{"formula": "intermetallic Mg6InSn12", "sg": "R-3", "xc": "DFT-r2SCAN", "ΔE_f [eV atom⁻¹]": 0.08}
{"formula": "Cd6GeO8", "sg": "Fm-3m", "xc": "DFT-r2SCAN", "ΔE_f [eV atom⁻¹]": -1.38}
{"formula": "Sr2SnTe2S2", "sg": "P2_1/m", "xc": "r2SCAN+rVV10", "ΔE_f [eV atom⁻¹]": -1.42}
{"formula": "intermetallic Ta6MoMn5", "sg": "Cmmm", "xc": "DFT-r2SCAN", "ΔE_f [eV atom⁻¹]": -0.11}
{"formula": "La4BiSb2As", "sg": "P2/m", "xc": "r2SCAN+rVV10", "ΔE_f [eV atom⁻¹]": -1.52}
{"formula": "intermetallic ZrV2Fe9", "sg": "R-3m", "xc": "DFT-r2SCAN", "ΔE_f [eV atom⁻¹]": -0.03}
{"formula": "AgN2Br", "sg": "Amm2", "xc": "r2SCAN+rVV10", "ΔE_f [eV atom⁻¹]": -0.14}
{"formula": "intermetallic Y2PdAg", "sg": "P2_1/m", "xc": "DFT-r2SCAN", "ΔE_f [eV atom⁻¹]": -0.61}
{"formula": "hafnium cobalt phosphide HfCo4P2", "sg": "P4_2/mnm", "xc": "DFT-r2SCAN", "ΔE_f [eV atom⁻¹]": -0.65}
{"formula": "Rb2CeBr4Cl2", "sg": "C2/m", "xc": "r2SCAN+rVV10", "ΔE_f [eV atom⁻¹]": -2.07}
{"formula": "FrRb2At3", "sg": "P-3m1", "xc": "r2SCAN+rVV10", "ΔE_f [eV atom⁻¹]": -1.51}
{"formula": "C6H11NO4", "sg": "C2", "xc": "r2SCAN+rVV10", "ΔE_f [eV atom⁻¹]": -0.51}
{"formula": "Ba2Ga7Sn", "sg": "P-4m2", "xc": "DFT-r2SCAN", "ΔE_f [eV atom⁻¹]": -0.48}
{"formula": "C12H11NO3", "sg": "P-1", "xc": "r2SCAN+rVV10", "ΔE_f [eV atom⁻¹]": -0.25}
{"formula": "K3Cu2RhF9", "sg": "C2/m", "xc": "r2SCAN+U", "ΔE_f [eV atom⁻¹]": -2.31}
{"formula": "La5SnSe4", "sg": "I4/m", "xc": "r2SCAN+rVV10", "ΔE_f [eV atom⁻¹]": -2.02}
{"formula": "intermetallic Au6AlSn", "sg": "C2/m", "xc": "DFT-r2SCAN", "ΔE_f [eV atom⁻¹]": -0.11}
{"formula": "niobium zinc nitride Nb6Zn6N", "sg": "Fd-3m", "xc": "DFT-r2SCAN", "ΔE_f [eV atom⁻¹]": -0.46}
{"formula": "intermetallic Ni4PdPt3", "sg": "P4/mmm", "xc": "DFT-r2SCAN", "ΔE_f [eV atom⁻¹]": -0.03}
{"formula": "Sc4CP2", "sg": "Pbam", "xc": "DFT-r2SCAN", "ΔE_f [eV atom⁻¹]": -1.23}
{"formula": "RbAgPuCl6", "sg": "P-31c", "xc": "r2SCAN+U", "ΔE_f [eV atom⁻¹]": -1.80}
{"formula": "intermetallic MgRhCuIn", "sg": "Pmmm", "xc": "DFT-r2SCAN", "ΔE_f [eV atom⁻¹]": -0.33}
{"formula": "intermetallic Zr2NbGa", "sg": "P4/mmm", "xc": "DFT-r2SCAN", "ΔE_f [eV atom⁻¹]": -0.29}
{"formula": "Sr4TlSb3O", "sg": "I4/mcm", "xc": "r2SCAN+rVV10", "ΔE_f [eV atom⁻¹]": -1.45}